Relaxed structures from a DFT study of Pt on C's site in C (Fd-3m)

They can include metastable forms, forms that only their symmetry keeps from distorting, and reference structures, such as a clean host or a free molecule. Many lattices were held, and may come from another functional. Learned potentials proposed many of the starting structures, and made any amorphous part.

A supercell with the defect (215 C and 1 Pt atoms, charge +2), relaxed in r2SCAN:
216
Lattice="0 0 10.6793 0 -10.6793 0 10.6793 0 0" pbc="T T T"
C 4.181 -6.851 0.269
C 2.045 -4.714 0.262
C 0.44 -10.238 0.444
C 4.008 -10.241 0.442
C 7.572 -10.242 0.443
C 2.227 -8.474 0.446
C 5.822 -8.492 0.433
C 9.341 -8.459 0.444
C 0.425 -6.673 0.447
C 7.571 -6.678 0.442
C 5.805 -4.897 0.446
C 9.338 -4.892 0.441
C 0.407 -3.077 0.433
C 4.003 -3.095 0.447
C 7.568 -3.11 0.444
C 2.222 -1.328 0.442
C 5.79 -1.331 0.444
C 9.337 -1.328 0.443
C 3.115 -9.357 1.335
C 6.691 -9.36 1.334
C 10.218 -9.361 1.335
C 1.29 -7.61 1.344
C 4.94 -7.61 1.324
C 8.454 -7.568 1.335
Pt 3.111 -5.78 1.339
C 6.687 -5.785 1.335
C 10.222 -5.785 1.335
C 1.289 -3.959 1.324
C 4.941 -3.96 1.344
C 8.454 -4.001 1.335
C 3.115 -2.213 1.335
C 6.691 -2.209 1.335
C 10.218 -2.208 1.334
C 1.331 -0.445 1.335
C 4.898 -0.445 1.335
C 8.454 -0.445 1.334
C 2.222 -10.241 2.228
C 5.79 -10.238 2.225
C 9.337 -10.242 2.227
C 0.407 -8.493 2.238
C 4.004 -8.474 2.223
C 7.568 -8.46 2.225
C 5.805 -6.674 2.223
C 9.338 -6.678 2.228
C 0.425 -4.897 2.223
C 7.572 -4.892 2.228
C 2.227 -3.095 2.223
C 5.823 -3.077 2.238
C 9.341 -3.11 2.225
C 0.44 -1.331 2.225
C 4.008 -1.328 2.228
C 7.572 -1.328 2.227
C 2.045 -6.857 2.405
C 4.188 -4.714 2.406
C 1.325 -9.363 3.125
C 4.898 -9.35 3.118
C 8.452 -9.348 3.118
C 6.68 -7.567 3.118
C 10.216 -7.574 3.125
C 8.454 -5.785 3.119
C 6.693 -3.995 3.124
C 10.229 -4.002 3.118
C 1.332 -2.219 3.118
C 4.904 -2.207 3.125
C 8.457 -2.221 3.118
C 3.115 -0.445 3.119
C 6.679 -0.442 3.118
C 10.23 -0.448 3.118
C 3.105 -7.61 3.16
C 1.289 -5.796 3.161
C 4.941 -5.775 3.16
C 3.126 -3.959 3.161
C 0.438 -10.244 4.011
C 4.006 -10.238 4.009
C 7.565 -10.234 4.007
C 2.212 -8.493 4.043
C 5.785 -8.455 4.005
C 9.336 -8.461 4.011
C 0.407 -6.686 4.043
C 4.003 -6.673 4.024
C 7.569 -6.675 4.009
C 2.227 -4.897 4.024
C 5.823 -4.882 4.043
C 9.341 -4.894 4.009
C 0.445 -3.115 4.005
C 4.017 -3.077 4.043
C 7.574 -3.108 4.011
C 2.225 -1.331 4.009
C 5.791 -1.326 4.011
C 9.345 -1.335 4.007
C 3.115 -9.361 4.911
C 6.675 -9.345 4.896
C 10.23 -9.348 4.899
C 1.325 -7.574 4.913
C 4.898 -7.567 4.9
C 8.452 -7.567 4.899
C 3.115 -5.785 4.907
C 6.691 -5.785 4.911
C 10.218 -5.785 4.911
C 1.332 -4.002 4.9
C 4.904 -3.995 4.913
C 8.457 -4.001 4.899
C 3.115 -2.208 4.911
C 6.678 -2.221 4.899
C 10.234 -2.224 4.895
C 1.332 -0.448 4.899
C 4.898 -0.443 4.899
C 8.454 -0.445 4.896
C 2.223 -10.242 5.792
C 5.787 -10.234 5.785
C 9.343 -10.236 5.786
C 0.438 -8.461 5.794
C 4.006 -8.459 5.788
C 7.565 -8.457 5.785
C 2.222 -6.678 5.791
C 5.79 -6.675 5.788
C 9.337 -6.676 5.792
C 0.44 -4.894 5.788
C 4.008 -4.892 5.791
C 7.572 -4.892 5.792
C 2.225 -3.11 5.788
C 5.791 -3.108 5.794
C 9.345 -3.113 5.784
C 0.443 -1.335 5.784
C 4.006 -1.328 5.792
C 7.566 -1.333 5.786
C 1.332 -9.348 6.677
C 4.898 -9.348 6.673
C 8.454 -9.346 6.675
C 3.115 -7.568 6.675
C 6.679 -7.568 6.672
C 10.23 -7.567 6.677
C 1.331 -5.785 6.675
C 4.898 -5.785 6.675
C 8.454 -5.785 6.675
C 3.115 -4.001 6.675
C 6.679 -4.001 6.677
C 10.23 -4.001 6.672
C 1.332 -2.221 6.672
C 4.898 -2.22 6.677
C 8.454 -2.223 6.675
C 3.116 -0.445 6.675
C 6.676 -0.445 6.675
C 10.233 -0.445 6.675
C 0.443 -10.234 7.564
C 4.006 -10.241 7.557
C 7.566 -10.236 7.563
C 2.225 -8.459 7.561
C 5.791 -8.461 7.556
C 9.344 -8.457 7.564
C 0.44 -6.675 7.561
C 4.008 -6.678 7.558
C 7.572 -6.676 7.557
C 2.222 -4.892 7.558
C 5.79 -4.894 7.561
C 9.337 -4.892 7.557
C 0.438 -3.108 7.555
C 4.006 -3.11 7.561
C 7.565 -3.113 7.564
C 2.223 -1.328 7.557
C 5.787 -1.335 7.564
C 9.343 -1.333 7.563
C 3.115 -9.36 8.438
C 1.332 -7.567 8.449
C 4.904 -7.574 8.437
C 3.115 -5.785 8.442
C 6.691 -5.785 8.438
C 10.218 -5.785 8.438
C 1.325 -3.995 8.436
C 4.898 -4.002 8.449
C 3.115 -2.208 8.438
C 6.678 -9.348 8.451
C 10.233 -9.345 8.454
C 8.457 -7.567 8.45
C 8.452 -4.001 8.45
C 6.675 -2.224 8.454
C 10.23 -2.221 8.451
C 1.332 -0.442 8.45
C 4.898 -0.447 8.45
C 8.454 -0.445 8.453
C 2.225 -10.238 9.339
C 5.791 -10.243 9.338
C 9.344 -10.234 9.342
C 0.445 -8.455 9.344
C 4.017 -8.492 9.307
C 7.573 -8.461 9.338
C 2.227 -6.673 9.325
C 5.822 -6.686 9.307
C 9.341 -6.675 9.339
C 0.407 -4.882 9.306
C 4.004 -4.897 9.325
C 7.568 -4.894 9.339
C 2.212 -3.077 9.306
C 5.785 -3.115 9.344
C 9.336 -3.108 9.338
C 0.438 -1.326 9.338
C 4.006 -1.331 9.34
C 7.565 -1.335 9.342
C 1.332 -9.35 10.231
C 4.904 -9.362 10.225
C 8.457 -9.348 10.231
C 3.125 -7.61 10.189
C 6.692 -7.574 10.225
C 10.229 -7.567 10.231
C 1.29 -5.775 10.189
C 4.94 -5.795 10.189
C 8.454 -5.785 10.231
C 3.105 -3.96 10.189
C 6.68 -4.002 10.231
C 10.216 -3.995 10.225
C 1.325 -2.207 10.225
C 4.898 -2.219 10.231
C 8.452 -2.22 10.231
C 3.115 -0.445 10.231
C 6.679 -0.447 10.231
C 10.23 -0.443 10.231
